DFT results

transition-state theory on rev-vdW-DF2//r2SCAN+rVV10 (no better than guessing on published processes) predicts that the initial uptake of Mo(C6H6)2 after the inhibitor acetylacetone (enol) (100 Pa; a layer with a one-molecule gap in each cell wherever it stays) on bare TiN(100) versus amorphous SiO₂ with 4.1 OH per nm² (precursor gas at 10 Pa) (remark: this method missed its lab check on sticking probabilities; first steps on ideal surfaces, not a film's selectivity; one patch of a glass that a learned potential made; the limits are for a further step that takes 1 s or no time; the slab has a lower form; this approach missed its lab check on selectivity; uptake on SiO2 may be too low; uptake on TiN(100) is rough) has a lower limit of log10 of the uptake rate on TiN(100) over that on SiO2 (150 °C) of -15.7, a lower limit of log10 of the uptake rate on TiN(100) over that on SiO2 (250 °C) of -12.6, a lower limit of log10 of the uptake rate on TiN(100) over that on SiO2 (350 °C) of -10.4, a upper limit of log10 of the uptake rate on TiN(100) over that on SiO2 (150 °C) of -12.3, a upper limit of log10 of the uptake rate on TiN(100) over that on SiO2 (250 °C) of -7.2 and a upper limit of log10 of the uptake rate on TiN(100) over that on SiO2 (350 °C) of -3.7.